First-principles data

Crystal & Space group & Case & Theory & Remark & Result \\
\hline
ClF$_3$ adsorbed on the clean m-HfO$_2$($\bar{1}$11) surface & - & adsorbed without dissociation, 0.76/nm² & RPBE-D3//r²SCAN+rVV10 & not checked against measurements; at best metastable, as a reacted form is lower in r2SCAN+rVV10 & adsorption energy, negative when adsorption is favourable -1.30 eV \\
isolated neutral Ni–Ta atom pair & - & lowest electronic state found, relative to the separated-atom limit & scalar-relativistic ωB97M-V & not checked against measurements & E$_{int}$ at R = 0.35 Å 7308.8 eV; E$_{int}$ at R = 0.4 Å 4917.2 eV; E$_{int}$ at R = 0.45 Å 3419.2 eV; E$_{int}$ at R = 0.5 Å 2444.9 eV; E$_{int}$ at R = 0.6 Å 1307.6 eV; E$_{int}$ at R = 0.7 Å 707.3 eV \\
wurtzite BeO & - & Zr-for-Be substitution ($\mathrm{Zr_{Be}}$) & DD-RSH-CAM & a further charge may be stable & most positive thermodynamically stable charge state 2 e; lowest stable defect charge state -4 e \\
splitting of the silicon model compound Si(SiH$_3$)F$_2$-SiH$_3$ at the Si-Si bond by HF in water & - & with 3 extra explicit water molecules and 1 M etchant, via an associative route & r²SCAN-D4/SMD//B3LYP-D4 & this method missed its lab check & ΔG$_{RC}$ relative to isolated reactants (T = 25 °C) 24.3 kJ/mol; Gibbs energy of activation for TS1 measured from the separated reactants (Si-F formation and H transfer, 25 °C) 21.7 kJ/mol; ΔG$_{IM}$ relative to the sum of the isolated reactants (adduct intermediate, T = 25 °C) 15.8 kJ/mol; ΔG(25 °C) for separated reactants → TS2 (2 H transfers accompanying Si–Si cleavage) 65.5 kJ/mol; ΔG(separated reactants → product complex) at 25 °C -94.5 kJ/mol \\
α-quartz SiO$_2$(0001) slab at a geminal hydroxyl coverage of 9.7 OH/nm² & - & etch step (*O)Si(OH)3 + H2O(g) → *OH + Si(OH)4(g) (H2O breaking the last Si-O back bond; once the site has reacted with 1 H2O), 1.44 nm² surface cell & HSE06-D3(BJ)//r²SCAN+rVV10 with a ωB97M-V cluster correction & not checked against measurements; a better way to the gas may need less & energy required to desorb the volatile reaction product 1.44 eV \\
polar orthorhombic (Pca21) HfO$_2$ with Sn on 6.25% of the cation sites & - & fully relaxed at zero stress, one Hf$_{30}$Sn$_2$O$_{64}$ special quasirandom structure, uniform switching path that exchanges the polar and spacer layers & DFT (LDA) & not checked against measurements & activation barrier for ferroelectric switching 110.5 meV per formula unit; energy of the switched state relative to the initial state, with the dopant sites unchanged 0.0 meV per formula unit; spontaneous polarization P$_s$ (half the switched charge along c) 55.6 μC/cm2 \\
zircon (ZrSiO$_4$) & - & H–H complex ($\mathrm{H_{i}}$–$\mathrm{H_{i}}$), charge 0, atom: O with 1 Si at 1.62 Å and 2 Zr at 2.23 to 2.29 Å, 1.9 Å from the defect & HSE06 ΔSCF on r²SCAN geometries & such values missed their lab check & ΔBE(O 1s) vs. defect-free bulk -0.36 eV \\
diamond cubic Si & Fd-3m & Be on Si's site, charge -1, spin 1/2, about C3v symmetry, nucleus: Si with 4 Si at 2.36 to 2.37 Å, 3.93 Å from the atom with the most spin, mean of 3 alike & r²SCAN on HSE06 geometries & probably depends on the cell's size & integrated spin magnetization in the atom's Voronoi volume 0.025 electrons \\
gaseous MnMe(CO)2⁻ & - & quartet, anion of: dicarbonyl(methyl)manganese & ωB97X-D3(BJ) & - & minimum center–ligand bond length r(Mn–C) 1.923 Å; maximum centre-to-ligand Mn–C distance 2.111 Å; smallest C–Mn–C valence angle 74 deg; maximum C-Mn-C angle 143 deg \\
the aqueous equilibrium [Ga(H2O)6]³⁺ + N2H4 ⇌ [Ga(N2H5)(OH)(H2O)4]³⁺ + H2O & - & ligand, in any protonation state: hydrazine & DLPNO-CCSD(T)/CBS//B3LYP-D4 plus ωB97M-V/SMD solvation with no outer waters & the same calculation in ωB97M-V/SMD missed its lab check; the method's mean absolute error on like measurements is 9.5 log units & common logarithm of the equilibrium binding constant at 25 °C 8.0 \\
gaseous IrCl(PF3) & - & name: chloro(trifluorophosphine)iridium & ωB97X-D3(BJ) & - & Ir partial atomic charge (Hirshfeld) 0.23 e; Cl partial atomic charge (Hirshfeld) -0.30 e; Hirshfeld partial charge on PF₃ 0.07 e; spin population (Hirshfeld) of the iridium atom 1.95; spin population (Hirshfeld) of the chlorine atom 0.02; Hirshfeld spin population on the trifluorophosphine ligand 0.03 \\
amorphous Al$_2$O$_3$ surface bearing 7.2 OH groups per nm² & - & reaction MoCl5 → MoCl4* + Cl* at a full inhibitor layer of dichlorodimethylsilane (bound by SiMe2Cl2 + H* → SiC2H6Cl* + HCl; 3.6 per nm²), cell footprint 1.11 nm², gas pressure set to 10 Pa & transition-state theory on HSE06-D3(BJ)//r²SCAN+rVV10 & not checked against measurements; a surface atom is drawn up, over an unknown barrier; an inhibitor lifts off the surface, over an unknown barrier; from a constrained structure, not a true saddle; includes a rearrangement of the surface; one patch of a glass that a learned potential made; other bonds change too; the slab has a lower form; the top may be a constrained point on the way into the layer; with estimated vibrations & decadic logarithm of the rate coefficient in s⁻¹ for reaction out of the adsorbed state at 400 °C -17.9 \\
the reaction RhO(cod)* → Rh(cod)* + O* on Rh(211) & - & cod: 1,5-cyclooctadiene & rev-vdW-DF2 & - & transition-state Rh–O bond length for the bond being broken 2.78 Å; magnitude of the imaginary vibrational wavenumber at the saddle point, slab kept rigid 154 cm-1; net Bader charge of the adsorbate at the transition state -0.43 e; ZPE difference between transition state and initial state -0.03 eV \\
amorphous InGaZnO4 (cooled at 3 K/ps) & - & In atom (bonded to 7 O at 2.14 to 2.46 Å), defect-free, quenched sample 7 & r²SCAN with semicore states & such values missed their lab check, which had only other elements; a learned potential made the glass & nuclear quadrupole interaction constant C_Q(¹¹⁵In) -136 MHz \\
IrO$_2$(OH)⁻(g) → IrO(OH)(g) + O⁻(g) & - & - & ωB97M-V//ωB97X-D3(BJ) & not checked against measurements & E$_{diss}$ at 0 K 5.17 eV \\
amorphous In2O3 & - & O atom (bonded to 4 In; 3.38 Å from the defect) at interstitial H (charge +1; as a hydroxyl; nearest metals In at 2.5 Å, In at 2.6 Å, In at 2.7 Å, In at 2.8 Å and In at 3.0 Å) & DFT-r2SCAN & such values missed their lab check; a learned potential made the glass & C_Q(¹⁷O) -3.38 MHz; asymmetry parameter η of the electric field gradient tensor 0.45 \\
isolated neutral O–Se atom pair & - & lowest-lying state found, classical elastic scattering, repulsive part of the interaction, vs. relative kinetic energy & scalar-relativistic r²SCAN & not checked against measurements & MTCS at 100 eV 2.49 Å²; MTCS at 300 eV 1.50 Å²; MTCS at 1000 eV 0.701 Å²; MTCS at 3000 eV 0.313 Å² \\
TiN & Fm-3m & free-standing 0.64 nm thick (100) film, 3 atomic layers, with 5.6 H atoms/nm² adsorbed in an ordered layer on the top face & RPBE on rescaled r²SCAN geometries & - & Fermi-level DOS normalized per conductor atom 0.355 states/(eV atom) \\
Pt & Fm$\bar{3}$m & step-edge kink (close-packed B step with triangular microfacets) on the (111) facet, from the unreconstructed (17 19 9) vicinal surface, kink spacing 12.5 Å, terrace width 8.0 Å & DFT-PBEsol & - & kink relaxation energy (unrelaxed minus relaxed) 35 meV; excess broken bonds per kink over a straight step (bond length ≤ 3.32 Å) 1 \\
anatase (TiO$_2$) & - & Ru-for-Ti substitution ($\mathrm{Ru_{Ti}}$), chemical potentials referenced to the elemental phases & rev-vdW-DF2 with HSE06 band edges & not checked against measurements & formation energy with the Fermi level at midgap 6.93 eV; energetically most favorable charge state, Fermi level halfway between VBM and CBM 1 e \\
Ni1 Si1 & Pnma & off-center N on the Si site & RPBE + defect scattering theory & not checked against measurements & isotropic average of the dilute-limit defect resistivity per at.% 31.6 μΩ cm per at.% \\
the second transition state in the aqueous cleavage of the Zr-N bond of ZrF3-NHZr(OH)3 (a cluster model of the oxidised surface of a nitride of Zr) by HF with H3O⁺ & - & 3 further explicit waters, etchant at 1 mol/L, its parts already together, a path on which the metal first binds the new group; at this point: Zr-N breaks and H transfer & ωB97M-V/SMD//B3LYP-D4 & - & Wiberg index of the scissile Zr–N bond to the leaving group 0.05; intrinsic atomic orbital partial charge on the central zirconium atom 1.94 e; IAO partial charge of the leaving nitrogen atom -0.91 e \\
BH2F adsorbed on W(110) & - & - & detailed balance with unit sticking on RPBE//rev-vdW-DF2 & the same calculation in rev-vdW-DF2 missed its lab check on binding energies & log10(k$_{des}$/s⁻¹) at 200 °C -1.1; log10(k$_{des}$/s⁻¹) at 300 °C 2.0; log10(k$_{des}$/s⁻¹) at 400 °C 4.2 \\
Cl-covered Si$_{0.5}$Ge$_{0.5}$(100) surface (2×1, 1 Cl on each dimer atom) & - & etch step (*Ge)2(*SiCl)GeCl + Cl2(g) → (*Ge)2GeCl2 + *SiCl2 (Cl2 breaking the Ge-Si dimer bond), scission of the 2.47 Å bond at the Ge center initially coordinated by one Cl (2.16 Å), two Ge (2.44, 2.45 Å) and one Si (2.47 Å), 1.22 nm² cell & r²SCAN+rVV10 & a state is metallic, and so sensitive to the k-mesh; one random arrangement of the alloy & Ge-Cl distance at the transition state (a bond that the reaction forms) 3.48 Å; Si-Cl distance at the transition state (a bond that the reaction forms) 2.60 Å; TS bond distance of the Cl–Cl bond cleaved in the reaction 2.33 Å; germanium–silicon separation in the transition state for the bond that breaks 2.57 Å; lower bound on the wavenumber of the unstable (imaginary) mode at the TS 217 cm-1 \\
[1$\bar{1}$00](11$\bar{2}$3) symmetric tilt GB (tilt axis, then GB plane) in hcp Hf & - & - & PBEsol with spin–orbit coupling + Landauer transport & the same calculation in r2SCAN missed its lab check & area-specific resistance 3.49 fΩ m²; R̄ 65.8 %; Landauer conductance per unit area 0.1883 ×10¹⁵ S/m² \\
the intermediate in the aqueous cleavage of the Si-Br bond of SiH(SiH3)2-Br (a cluster model of silicon after a halogen's etch) by acid hydrolysis with H3O⁺ & - & 3 further explicit waters, etchant at 1 mol/L, associative path; at this point: adduct & ωB97M-V/SMD//B3LYP-D4 & - & Wiberg index of the scissile Si–Br bond to the leaving group 0.45; intrinsic atomic orbital partial charge on the central silicon atom 0.47 e; IAO partial charge of the leaving bromine atom -0.61 e; WBI(Si–O, new bond) 0.36 \\
interstitial H in amorphous In-Ga-Zn-O with an In:Ga:Zn atomic ratio of 4:1:1 & - & N = 174 atoms, sample 7, E$_F$ − E$_{CBM}$ = 0, with respect to ½H$_2$ & HSE06 (relaxed in HSE06) & a learned potential made the glass; not checked against measurements & minimum formation energy across sites in the -1 charge state, excluding non-hydride configurations at -1 0.55 eV \\
isolated neutral Si–Ru atom pair & - & lowest electronic state found, relative to the separated-atom limit & scalar-relativistic ωB97M-V & not checked against measurements & E$_{int}$ at R = 0.2 Å 11116.0 eV; E$_{int}$ at R = 0.25 Å 6808.1 eV; E$_{int}$ at R = 0.3 Å 4464.3 eV; E$_{int}$ at R = 0.35 Å 3103.4 eV; E$_{int}$ at R = 0.4 Å 2220.3 eV; E$_{int}$ at R = 0.45 Å 1588.8 eV \\
a-InGaZnO (In:Ga:Zn = 3:1:2) & - & Ga atom (bonded to 4 O; 3.36 Å from the defect) at an O vacancy (charge 0; the missing O was bonded to 2 In and 1 Ga; nearest metals Ga at 1.5 Å, In at 1.8 Å, In at 2.5 Å, Ga at 3.4 Å and Zn at 3.5 Å) & LAK on r²SCAN geometries & such values missed their lab check; a learned potential made the glass & gallium-71 quadrupolar coupling C_Q -17.7 MHz \\
gas-phase reaction Ru(PhEt)(chd) → Ru(chd) + PhEt & - & PhEt: ethylbenzene, chd: 1,3-cyclohexadiene & ωB97M(2)//PBE0-D3(BJ) & not checked against measurements; far from the other functionals & Δ$_r$H(298 K) 362.1 kJ/mol \\
wurtzite GaN & P63mc & Ag on Ga's site, net spin 1 μB at charge -1 and 0 μB at charge -2, in a metastable form at charge -1 & DFT-r2SCAN & the carrier changes its orbital on the way; from an extrapolated curve; such barriers missed their lab check, and real ones can be far lower & classical hole trapping barrier from configuration-coordinate potential energy curves, defect charge -2 before capture 0.75 eV \\
reaction MoO2(acac)2(g) + 1/6 O3(g) → Mo(s) + 7/2 CH3CHO(g) + 3 CO(g) & - & acac: acetylacetonate & ωB97M(2) with measured sublimation enthalpies & the same calculation in ωB97M-V missed its lab check & reaction enthalpy ΔH at T = 298 K 3.24 eV \\